Calculated properties

[DFT (r2SCAN)] LiMgBi (R3̄m): hole effective mass mh* harmonically averaged over directions = 0.192 mₑ, G_Hill = 23.15 GPa, aggregate Young's modulus Y (VRH) = 55.94 GPa, Poisson's ratio from the Hill-averaged bulk and shear moduli = 0.208, longitudinal acoustic velocity (polycrystalline average) = 3.509 km s⁻¹
[DFT-LDA] rhombohedral Se (R-3), at 2 GPa: lowest Γ-point phonon frequency excluding acoustic modes (imaginary reported as negative) = 105.4 cm-1
[sX-LDA] SrMgIn₂ (Fm3̄m): calculated energy band gap = 0.0 eV
[MACE-MPA-0 (machine-learned potential)] CdSnSeO6 (P312): G_Hill = 41.62 GPa, aggregate Young's modulus Y (VRH) = 110.7 GPa, c11 = 226.8 GPa, c12 = 118.8 GPa, c13 = 56.98 GPa, c33 = 125.5 GPa
[DFT (r2SCAN)] MnBeZn₂O₄ (I4̄2m), -2.4% uniaxial strain along [110], other dimensions held (remark: without LO-TO splitting): ω_max(Γ) = 699 cm-1
[hybrid DFT (HSE06)] SrPbF6 (R-3m): E_f = -2.7 eV/atom
[hybrid DFT (HSE06)] BaLaTe₂ (R3̄m), +2% biaxial strain in the (0001) plane, other dimensions held: calculated energy band gap = 0.0 eV
[DFT (r2SCAN)] Pt4AgTi4Cu (Pmm2): atomic volume = 15 A^3/atom
[DFT (PBEsol)] Hg₂Be₃S₄Se (R3m): E_f = -0.6 eV/atom
[vdW-DF3-opt2] SrBi2O4 (R-3m): atomic volume = 19 A^3/atom
[DFT (r2SCAN)] CaZn₅O₆ (C222): E_f = -1.8 eV/atom
[DFT (r2SCAN)] YLuPSbO₈ (I4̄m2): hole effective mass mh* harmonically averaged over directions = 4.514 mₑ
[DFT (PBEsol)] VAl (P21/m): atomic volume = 14 A^3/atom
[DFT (PBEsol)] La2ScAlO6 (P-6m2): electron effective mass m* = 0.57 mₑ
[DFT (PBEsol)] MoIrAl (Imma): E_f = -0.3 eV/atom
[hybrid DFT (HSE06)] LiY₂AuO₂Te₂ (P4̄m2), +2.4% uniaxial strain along [100]: lowest Γ-point phonon frequency excluding acoustic modes (imaginary reported as negative) = 30.83 cm-1